First-principles data

formula  space group  case  theory  remark  ideal biaxial strength (first peak of the true stress) [GPa]  engineering biaxial strain at the peak stress [%]
niobium trialuminide  #139  D022 structure, in biaxial tension in (001), equal strains in the plane, free along its normal  DFT-PBEsol  not checked against measurements  22.3  13.3